First-principles data

| crystal | symmetry | system | method | remark | result |
|---|---|---|---|---|---|
| PbSn₄Te₅ | C2/m | Ag_Sn defect (site 2 of 2), 1 out of 12 | PBEsol | doubtful | substitutional energy 0.68 eV |
| Al₃AsPSb | P1 | V_Al⁰ defect (site 2 of 6), 48-site supercell, all Δμ = 0 relative to the elemental phases | PBEsol | doubtful | formation enthalpy 2.78 eV |
| Al₃Ni₄Zn | P4/mmm | (110) face, slab thickness = 8.1 Å | HSE12 | - | workfunction 4.86 eV |
| Cl₄O₂PuRb₂ | C2/m | N_O defect, 25% N doping | HSE06 | - | computed occupied-unoccupied gap 2.218 eV; net spin magnetization integrated over the cell 3 μB; maximum local spin moment 2.259 μB |
| SnV₃ | P4/mmm | Pb_Sn defect, 1 out of 8 | r²SCAN | - | DOS within ~0.4 eV of EF 0.871 states/eV per atom |
| CaS₃Sn₂ | I4/mmm | - | HSE06 | - | heat of formation -1.00 eV/atom |
| pyrochlore-type In₂O₇Si₂ | - | H_O defect (4-fold site), 1 out of 28 | PBEsol | - | substitutional energy 5.18 eV |
| Al₂Ca₂O₅ | Ima2 | Pd_Ca defect, 6.25% Pd doping | PBEsol+DMFT | - | largest persistent d-electron local moment in the paramagnet 1.693 μB; maximum equal-time d-shell moment 1.767 μB |